At the r2SCAN+SOC level, tetragonal Fe3Co4Ga (No. 123) shows a computed Eg of 0.00 eV.

At the PET-OMAD-S (machine-learned potential) level, B2PN (Pm) (remark: doubtful: it includes the strain energy of another functional's geometry) shows a ΔE vs. Amm2 order of 7.333 meV atom⁻¹.

According to HSE06, trigonal CsMnFeCl6 (No. 163) (remark: not the ground state) has a highest spin magnetic moment among all atomic sites of 4.613 μB.

According to r2SCAN+rVV10, monoclinic Mn2MoSeTe5 (No. 8) (remark: doubtful) has a ρ of 6.574 g/cm3, a mean nearest-neighbour (NN) spacing of 2.640 Å, a cell length a of 6.426 Å, a b-axis length of 11.14 Å, a cell parameter along the c axis of 6.871 Å and a lattice angle β of the conventional cell of 108.6 degrees.

At the PBEsol level, hexagonal CsYS2 (No. 194) shows a compression modulus of 46 GPa.

At the PBEsol level, RuCo2GeSi2 (Amm2) shows a formation enthalpy of -0.39 eV/atom.

At the BLYP level, zincblende CoN (biaxial ε∥ = +1%, (110) plane) shows a D(E) averaged from about 0.2 eV below to about 0.2 eV above EF of 0.790 states/eV per atom, a ⟨vF⟩ of 4.633 10⁵ m/s, a total energy per atom referenced to zero strain of 1.585 meV atom⁻¹ and an avg. in-plane stress (+ = tension) of 2.626 GPa.

According to r2SCAN+D3(BJ), C4H6Se2 (Fdd2) has a computed minimum direct energy gap of 3.352 eV.